DFT results

formula & space group & theory & remark & ΔE$_f$ [eV atom⁻¹] \\
\hline
InTlF$_6$ & R$\bar{3}$, #148 & revTPSS & doubtful: it includes the strain energy of another functional's geometry & -2.09 \\